With HSE06, we obtain for ordered CdSe0.75Te0.25 [P4/mmm, #123] a calculated bandgap energy of 0.00 eV.
With PET-OMat-S (machine-learned potential), we obtain for intermetallic Co3Ga2Sn2 [R-3m, #166] a ΔHf of -0.08 eV atom⁻¹.